{"compound": "freestanding (010)-oriented antipolar Pbca Hf0.5Zr0.5O2 thin film with a thickness of 6 cation layers", "system": "indexed on a 10.0 × 5.2 × 5.1 Å cell, Hf and Zr in alternate planes, at -3% biaxial strain, bare", "method": "r²SCAN+rVV10", "remark": "not checked against measurements; the k-mesh can miss a band edge", "IP (average of both sides) [eV]": 7.73, "mean electron affinity of the two faces [eV]": 3.79, "computed energy gap (counting any surface states) [eV]": 3.94}
{"compound": "a free-standing (101) film of 8 cation layers cut from polar orthorhombic (Pca21) HfO2", "system": "polar axis c, 1×2 cell, with 1 × (F⁻ added on the positive face and O replaced by F on the negative face) per 73 Å² cell", "method": "r²SCAN+rVV10", "remark": "not checked against measurements; the k-mesh can miss a band edge", "IE (positive polar face) [eV]": 5.59, "ionisation energy at the polarisation's negative face [eV]": 7.07, "electron affinity (positive polarization face) [eV]": 2.42, "E_vac − E_CBM at the negative polar face [eV]": 3.90, "computed energy gap (counting any surface states) [eV]": 3.17}
{"compound": "vacuum-separated ZrO2 (111) slab containing 5 cation planes and constructed from the non-centrosymmetric orthorhombic structure (space group Pca2_1)", "system": "polar axis c, with 1 × (O replaced by N on the positive face and H⁺ added on the negative face) per 46 Å² cell", "method": "one-shot HSE06 on r²SCAN+rVV10 orbitals and geometries", "remark": "this method missed its lab check; sensitive to the arrangement of H; the k-mesh can miss a band edge", "IE from the bulk valence band edge (P⁺ face) [eV]": 7.59, "IP (bulk VBM, P⁻ surface) [eV]": 7.18}